{"formula": "Ag₂CdSiS₄", "sg": "Pc, monoclinic", "case": "temperature: 300", "xc": "derived from AMSET without the carriers' screening of phonons (r2SCAN's bands fitted to HSE06's, with spin-orbit coupling), and from the phonons' Boltzmann equation (r2SCAN)", "peak n-type ZT at 600 K with the lattice thermal conductivity scaled from 300 K": 0.52}
{"formula": "BeZnSi₂P₄", "sg": "I4̄, tetragonal", "xc": "derived from AMSET without the carriers' screening of phonons (r2SCAN's bands fitted to HSE06's, with spin-orbit coupling), and from the phonons' Boltzmann equation (r2SCAN)", "peak n-type ZT at 600 K with the lattice thermal conductivity scaled from 300 K": 0.156}
{"formula": "chalcopyrite LiInSe2", "sg": "I-42d", "xc": "derived from AMSET without the carriers' screening of phonons (r2SCAN's bands fitted to HSE06's, with spin-orbit coupling), and from the phonons' Boltzmann equation (r2SCAN+rVV10)", "peak n-type ZT at 600 K with the lattice thermal conductivity scaled from 300 K": 0.060}
{"formula": "K₂SrMgSb₂", "sg": "Pmc2₁, orthorhombic", "xc": "derived from AMSET without the carriers' screening of phonons (r2SCAN's bands fitted to HSE06's, with spin-orbit coupling), and from the phonons' Boltzmann equation (r2SCAN+rVV10)", "peak n-type ZT at 600 K with the lattice thermal conductivity scaled from 300 K": 0.221}
{"formula": "half-Heusler ScRhTe", "xc": "derived from AMSET without the carriers' screening of phonons (r2SCAN's bands fitted to HSE06's, with spin-orbit coupling), and from the phonons' Boltzmann equation (r2SCAN)", "peak n-type ZT at 600 K with the lattice thermal conductivity scaled from 300 K": 0.459}
{"formula": "Hg₂ZnTe₂S", "sg": "Cmc2₁, orthorhombic", "xc": "derived from AMSET without the carriers' screening of phonons (r2SCAN's bands fitted to HSE06's, with spin-orbit coupling), and from the phonons' Boltzmann equation (r2SCAN+rVV10)", "peak n-type ZT at 600 K with the lattice thermal conductivity scaled from 300 K": 0.604}
{"formula": "BiGaS₃", "sg": "P2₁/m, monoclinic", "xc": "derived from AMSET without the carriers' screening of phonons (r2SCAN's bands fitted to HSE06's, with spin-orbit coupling), and from the phonons' Boltzmann equation (r2SCAN+rVV10)", "peak n-type ZT at 600 K with the lattice thermal conductivity scaled from 300 K": 0.141}
{"formula": "ordered MgTe₀.₅Se₀.₅", "sg": "R3m, rhombohedral", "xc": "derived from AMSET without the carriers' screening of phonons (r2SCAN's bands fitted to HSE06's, with spin-orbit coupling), and from the phonons' Boltzmann equation (r2SCAN)", "peak n-type ZT at 600 K with the lattice thermal conductivity scaled from 300 K": 0.0327}
{"formula": "CdIn2Se4", "sg": "I-42m", "xc": "derived from AMSET without the carriers' screening of phonons (r2SCAN's bands fitted to HSE06's, with spin-orbit coupling), and from the phonons' Boltzmann equation (r2SCAN+rVV10)", "peak n-type ZT at 600 K with the lattice thermal conductivity scaled from 300 K": 0.109}
{"formula": "BiScTe₃", "sg": "P2/m, monoclinic", "case": "temperature: 600, bands: hse06, carriers: electrons, doping: 19", "xc": "derived from AMSET without the carriers' screening of phonons (r2SCAN's bands fitted to HSE06's, with spin-orbit coupling), and from the phonons' Boltzmann equation (r2SCAN+rVV10)", "peak n-type ZT at 600 K with the lattice thermal conductivity scaled from 300 K": 0.369}
{"formula": "ZnIn₂SnP₄", "sg": "I4̄, tetragonal", "case": "temperature: 600, bands: hse06, carriers: electrons, doping: 19", "xc": "derived from AMSET without the carriers' screening of phonons (r2SCAN's bands fitted to HSE06's, with spin-orbit coupling), and from the phonons' Boltzmann equation (r2SCAN+rVV10)", "peak n-type ZT at 600 K with the lattice thermal conductivity scaled from 300 K": 0.0443}
{"formula": "KYTe2", "sg": "R-3m", "xc": "derived from AMSET without the carriers' screening of phonons (r2SCAN's bands fitted to HSE06's, with spin-orbit coupling), and from the phonons' Boltzmann equation (r2SCAN+rVV10)", "peak n-type ZT at 600 K with the lattice thermal conductivity scaled from 300 K": 0.304}